Calculated properties

Sr2ZnIn2 (C2/m) by r2SCAN -> average Bader charge of Sr 1.32 e, average Bader charge of Zn -0.58 e, average Bader charge of In -1.03 e